Simulation summary

bare Pt(111) surface, C atom (in C5H5Co; bonded to H, 2 C and Co; one of 5 alike) of the adsorbed product of the step Co(C5H5)(CO)* → Co(C5H5)* + CO* (earlier: CoCp(CO)2 dissociates at its bond to CO), coverage 0.94 per nm²
functional: PBEsol ΔSCF on r2SCAN+rVV10 geometries
remark: its lab check passed, but had no case like this; the program warned about the relaxation's electronic state; the product may have lower forms
binding energy of the C 1s photoemission line (zero at the Fermi level, calibrated using one measured line): 283.98 eV

amorphous SiO₂ with 4.1 OH groups/nm², C atom (in a molecule with no bond to the surface; bonded to O and 3 C) of intact adsorbed tBuOH, coverage 0.69 per nm²
functional: r2SCAN ΔSCF on r2SCAN+rVV10 geometries
remark: its lab check passed, but had no case like this; one small patch, and a learned potential made the glass; the surface is metastable, as it has a lower form
EB(C 1s) (adsorbate-free surface E_vac = 0, calibrated to one experimental line): 292.33 eV

monoclinic HfO₂(001) after fluorination, with 7.6 F atoms/nm² in bridge sites, C atom (bonded to 3 H and C) of intact adsorbed EtSH, coverage 0.95 per nm²
functional: r2SCAN ΔSCF on r2SCAN+rVV10 geometries
remark: its lab check passed, but had no case like this; one of several forms of this termination; the surface is metastable, as it has a lower form
EB(C 1s) (adsorbate-free surface E_vac = 0, calibrated to one experimental line): 290.72 eV